H/Si(110) at a coverage of one H on every top-layer Si atom, etch step Cl2(g) → Cl (on a further Si) + Cl (on the site's own Si and its neighbour Si), with the surface's Si-Si and Si-Si parted (the first reaction of Cl2 near the Si-Si back bond of (*Si)(*SiH)2SiCl), 1.25 nm² supercell; HSE06-D3(BJ)//r²SCAN+rVV10 (remark: r2SCAN+rVV10 missed its lab check on barriers; a lower path may exist; another bond may react more easily); activation energy from the adsorbed state: 0.90 eV; transition state energy E_TS referenced to the free reactants: 0.69 eV; energy barrier for the reverse reaction: 1.28 eV; overall barrier height (largest energy of any state relative to any preceding state): 0.90 eV
hydroxylated α-quartz SiO2(10-10) with 7.6 vicinal silanols nm⁻², etch step (*O)2SiF2 + HCl(g) → (*O)SiClF2 + *OH (HCl breaking the Si-O back bond; once the site has reacted with 1 HF), 1.31 nm² supercell; rev-vdW-DF2//r²SCAN+rVV10 (remark: r2SCAN+rVV10 missed its lab check on barriers); activation energy from the adsorbed state: 1.45 eV; transition state energy E_TS referenced to the free reactants: 1.05 eV; energy barrier for the reverse reaction: 0.77 eV
Ge(111):Br with one Br per top Ge, etch step (*Ge)2GeBr2 + F(g) → (*Ge)GeBr2F + *Ge• (F• breaking the Ge-Ge back bond; once the site has reacted with 1 Br2), surface unit cell of 1.25 nm²; r²SCAN+rVV10 (remark: this method missed its lab check on barriers; an adsorbed atom starts beneath the surface; includes the strain of a crowded layer; no saddle was found; semilocal DFT tends to lower or remove radicals' barriers); barrier height measured from the initial state of the reaction path: 0.00 eV
hydroxylated α-Al2O3(0001) slab carrying 15.3 bridging OH groups per square nanometre, reaction O-H* + Al2Me6 → O-Al2Me5* + CH4 (first ligand exchange), 1.37 nm² surface cell; r²SCAN+rVV10 (remark: this method missed its lab check on barriers; a lower path may exist); activation energy from the adsorbed state: 0.81 eV; transition state energy E_TS referenced to the non-interacting reactants: -0.27 eV; ΔE‡_rev (adsorbed products → TS): 2.20 eV; maximum rise in energy from any state to a later one on the full reaction and desorption profile: 0.81 eV
clean (10-10) surface of AlN, reaction Ga(CH3)3(g) → Ga(CH3)2* + CH3* (dissociative adsorption; Ga(CH3)2 goes to the N atom and CH3 to the Al atom) at two top atoms that face each other across a trough (bare Al and bare N), surface cell area 1.23 nm²; ωB97M-V//r²SCAN+rVV10 (remark: r2SCAN+rVV10 missed its lab check on barriers; a higher saddle may lie on the way; the saddle covers only a later part of the step; the saddle may be that of another motion); forward barrier from the beginning of the reaction path: 0.03 eV; relative energy of the transition state (zero = separated reactants): -2.10 eV
Br-covered Nb(110) (0.8 Br atoms per nm² on the terrace), etch step *NbBr2 + *Br → NbBr3(g) (the Nb is an adatom, and takes Br from the terrace), surface unit cell of 1.23 nm²; RPBE//r²SCAN+rVV10 (remark: not checked against measurements; a higher saddle may lie on the way); barrier height: 0.47 eV; barrier for the reverse step, starting from the adsorbed products: 0.03 eV
NH2/NH-terminated β-Si3N4(0001) (6.0 NH2/nm², 6.0 NH/nm²), etch step (*N)2(*NH)SiCl + HF(g) → (*N)2(*NH)SiF + HCl(g) (HF replacing Cl), 1.50 nm² supercell; rev-vdW-DF2//r²SCAN+rVV10 (remark: r2SCAN+rVV10 missed its lab check on barriers); activation energy from the adsorbed state: 1.63 eV
clean GaN(10-10) but for one Mg atom in the closest like top site not directly bonded to the site, reaction H* + H* → H2(g) (recombinative desorption) at two bonded surface atoms (Ga-H and N-H), surface cell area 1.32 nm²; HSE06-D3(BJ)//r²SCAN+rVV10 (remark: r2SCAN+rVV10 missed its lab check on barriers); forward activation energy: 2.37 eV; ΔE‡_rev (adsorbed products): 0.69 eV
amorphous Si2N2O with 1.7 NH2, 3.4 OH and 3.4 NH per nm², reaction NH2* + H2S → SH* + NH3 (surface group's replacement), 1.18 nm² surface cell; rev-vdW-DF2//r²SCAN+rVV10 (remark: not checked against measurements; a higher saddle may lie on the way; its edge-sharing tetrahedra may be unusually reactive; one patch of a glass that a learned potential made); activation energy from the adsorbed state: 0.47 eV; transition state energy E_TS referenced to the non-interacting reactants: 0.06 eV
Si0.5Ge0.5(100)-(2×1) slab with every dimer atom bonded to a single Cl, etch step (*GeCl)(*Si)2SiCl + H(g) → (*Si)2SiHCl + *GeCl• (H• breaking the Si-Ge dimer bond, from the Si side), initial Si coordination: Cl at 2.05, Si at 2.35, Si at 2.36, Ge at 2.47 Å, lateral cell area 1.22 nm²; r²SCAN+rVV10 (remark: this method missed its lab check on barriers; no saddle was found; one random arrangement of the alloy; semilocal DFT tends to lower or remove radicals' barriers); barrier height measured from the initial state of the reaction path: 0.00 eV
anatase TiO2(001) with a terminal hydroxyl coverage of 4.7 OH/nm², reaction O-H* + (O)2Ti(NMe2)2* → (O)3Ti(NMe2)* + HNMe2 (later ligand exchange; following O-H* + Ti(NMe2)4 → O-Ti(NMe2)3* + HNMe2 and then O-H* + O-Ti(NMe2)3* → (O)2Ti(NMe2)2* + HNMe2; the grafted Ti is bonded to two O of the surface), surface cell area 1.28 nm²; ωB97M-V//r²SCAN+rVV10 (remark: r2SCAN+rVV10 missed its lab check on barriers; a lower path may exist; the proton has already passed before the step; the starting fragment isn't quite the equation's); activation barrier from an intermediate: 0.57 eV
GaN(10-10), with one NH2 on each top Ga and one H on each top N, reaction N-H* + AlMe3 → N-AlMe2* + CH4 (first ligand exchange), 0.99 nm² cell; r²SCAN+rVV10 (remark: this method missed its lab check on barriers); activation energy from the adsorbed state: 1.16 eV; transition state energy E_TS referenced to the non-interacting reactants: -0.45 eV; ΔE‡_rev (adsorbed products → TS): 1.86 eV